[Bi(C<sub>2</sub>H<sub>5</sub>O<sub>7</sub>P<sub>2</sub>)(OH)(H<sub>2</sub>O)<sub>4</sub>]⁻ dissolved in water, pentagonal bipyramidal, singlet, ligand bound by 2 phosphoryl O, protonated at alcohol O and phosphoryl O; ligand, in any protonation state: 1-hydroxyethane-1,1-diphosphonate
functional: ωB97M-V/SMD//B3LYP-D4 with 12 explicit outer waters
total IAO charge on the outer water molecules: -0.26 e

gas-phase reaction SnF4(AsH3) → SnF4 + AsH3
functional: a collision-limit estimate on ωB97M-V//PBE0-D3(BJ)
remark: not checked against measurements; at the collision or kT/h limit
log10(k∞,max/s⁻¹) at 400 °C: 13.1